Computed values

Ag$_2$CdGeTe$_3$S (space group #1), ordered P1 structure with 67% unlike-atom pairs; GGA-PBEsol (remark: doubtful: the gap is so narrow that the bands may be crossed or inverted); theoretical band gap 0.09 eV
ordered Cd$_{0.375}$Hg$_{0.125}$Zn$_{0.5}$Se (space group #160); TM (remark: doubtful: it includes the strain energy of another functional's geometry); formation energy -0.48 eV/atom
ReNiSn (space group #216); PET-OMat-S (machine-learned potential); volume 17.3 Å³/atom
trigonal VWS3Se (space group No. 156), at p = 8 GPa; HSE06+D3(BJ); theoretical band gap 0.00 eV
CuS$_2$O$_7$ (space group #2), at 3 GPa; r²SCAN; volume 12.6 Å³/atom
Sc$_2$MnTeO$_8$ (space group #65), ferromagnetic; r²SCAN; magnetic moment 0.25 μB/atom
Au$_3$AsSeS$_2$ (space group #8); r2SCAN+rVV10; mean distance from the Au site to its 2 nearest neighbours 2.372 Å
SnGa$_4$S$_7$ (space group #7), -1% biaxial strain parallel to (001); MACE-MPA-0 (machine-learned potential); energy relative to the unstrained cell 1.175 meV/atom; mean in-plane stress, positive in tension -0.774 GPa